Computed values

When ZrPtNi4 in #216 (P = 2.5 GPa) is calculated with hybrid DFT (HSE06), the lowest ω_opt(Γ) (< 0 if imaginary) is 128.9 cm^-1.